DFT results

At the PBEsol level, ScGaAl2N4 (Pmm2, orthorhombic) (+3% (001) biaxial strain) shows a calculated bandgap of 2.5 eV. According to PBEsol, PtNi3O6 (R3) (+3% biaxial strain in the (0001) plane, other dimensions held) has a calculated bandgap of 0.2 eV. At the HISS level, NbAuLi (Cmme, orthorhombic) (at a pressure of 6 GPa) shows a calculated bandgap of 0.0 eV. At the r2SCAN level, AuCuSc2Te4 (I-42m) shows a calculated bandgap of 1.0 eV. At the HSE12s level, W2AlC (P63/mmc) (-1.5% biaxial strain in the (10-10) plane) shows a calculated bandgap of 0.0 eV. At the OFR2 level, VNi (P21/m) (+1.6% uniaxial strain along [010]) shows a calculated bandgap of 0.0 eV. According to r2SCAN+SOC, ScCo3B (Pm-3m, cubic) has a calculated bandgap of 0.0 eV. At the DD-RSH-CAM level, ZnAlNO (Pmc21) shows a calculated bandgap of 4.5 eV. According to HSE06, Sr2AlGa3S4Se4 (Pm, monoclinic) has a calculated bandgap of 3.5 eV. At the HSE06 level, Hf2ZrTaN4 (Pmm2) shows a calculated bandgap of 0.0 eV. According to GFN1-xTB (tight binding), anatase TiO2 (I41/amd, tetragonal) (+0.5% [110] uniaxial strain) has a calculated bandgap of 1.7 eV. Measurements on unstrained TiO2 (anatase, I41/amd) find a band gap of 3.2 eV. At the HSE06 level, delafossite CuAlO2 (R-3m, rhombohedral) shows a calculated bandgap of 3.5 eV. According to rev-vdW-DF2, ZrMnCoGe (F-43m, cubic) (remark: doubtful: the gap is so narrow that the bands may be crossed or inverted) has a calculated bandgap of 0.0 eV. According to r2SCAN0, Sc5AlN6 (P2/m) has a calculated bandgap of 2.1 eV. At the HISS level, TiRuCoGa (F-43m) (remark: doubtful) shows a calculated bandgap of 0.8 eV. At the PBE0 level, GaPSSe3 (P1, triclinic) (using the GaAsSSe3 cell parameters) shows a calculated bandgap of 3.5 eV. According to HSE12, MgScTa (P3m1, trigonal) has a calculated bandgap of 0.0 eV. At the HISS+SOC level, Ag2HgSiS4 (I-42m) shows a calculated bandgap of 2.1 eV. According to HSE06+D3(BJ), ZnSiN2 (R3m, rhombohedral) (at a pressure of 5 GPa) has a calculated bandgap of 2.2 eV. At the HSE06 level, CdY4Se7 (Cm, monoclinic) shows a calculated bandgap of 1.5 eV. At the HSEsol level, ordered Sn0.5Si0.125Ge0.375 (R3m, rhombohedral) shows a calculated bandgap of 0.0 eV. According to rVV10, VS2 (R-3m, rhombohedral) (-1.6% (0001) biaxial strain) has a calculated bandgap of 0.0 eV. According to PBEsol, NaO (P63/mmc, hexagonal) has a calculated bandgap of 1.8 eV. At the HSE06 level, RbBa2TaO5 (Immm, orthorhombic) shows a calculated bandgap of 4.8 eV. At the LDA level, HfVB4 (Pmmm, orthorhombic) (1/1 superlattice) shows a calculated bandgap of 0.0 eV. At the r2SCAN+SOC level, In2N (P63mc, hexagonal) shows a calculated bandgap of 0.0 eV. At the TASK level, CuBTeSe (Cc) shows a calculated bandgap of 1.7 eV. At the mTASK level, SiGeS4 (I41/a) shows a calculated bandgap of 2.3 eV. According to r2SCAN+D3(BJ), KRbAl2O4 (I-4, tetragonal) has a calculated bandgap of 4.8 eV. According to HISS, CaPtCN (P4/nmm, tetragonal) has a calculated bandgap of 0.0 eV. At the LDA level, SnIn (C2/m, monoclinic) (using the AgIn cell parameters) shows a calculated bandgap of 0.0 eV. When unstrained SnIn (phase not stated) is measured, the band gap is 0 eV (a metal, no gap). At the HSE06 level, CoAl3 (P4/mmm, tetragonal) (using the TiAl3 cell parameters) shows a calculated bandgap of 0.0 eV.